First-principles data

Task: estimate the r2SCAN meta-GGA result for monoclinic YScAl2N4 (space group C2/m, No. 12) (-1.2% biaxial strain in the (010) plane).
Answer: static εr 32.8

Q: What does AM05 give for trigonal Ti5TaN6 (space group P-3m1, No. 164) (remark: doubtful: it includes the strain energy of another functional's geometry)?
A: The ΔHf is -1.93 eV per atom.

Task: estimate the PET-OMat-S (machine-learned potential) result for cubic NaCdIrH6 (space group F-43m, No. 216).
Answer: lowest ω_opt(Γ) (< 0 if imaginary) 54.03 cm^-1

Q: What does DFT-LDA give for cubic VMo (space group Fd-3m, No. 227)?
A: The bulk modulus B0 is 252 GPa.

Task: estimate the DFT (PBEsol) result for monoclinic Cs2RbInI4 (space group P2/m, No. 10) (remark: doubtful).
Answer: conduction-band effective mass 0.52 mₑ

Q: What does HSE06 hybrid DFT give for orthorhombic Pb4SnS3Se2 (space group Imm2, No. 44) (-1% biaxial strain in the (100) plane)?
A: The calculated minimum direct band gap is 0.489 eV, the elastic strain energy is 1.815 meV per atom and the average in-plane stress (tensile positive) is -1.078 GPa.

Task: estimate the PET-OMAD-S (machine-learned potential) result for monoclinic ordered In0.75Ga0.25N (space group Cm, No. 8).
Answer: bulk modulus B0 138 GPa

Task: estimate the DFT (PBEsol) result for CsBaSb (space group P4/nmm).
Answer: cell volume per atom 51.7 Å³ per atom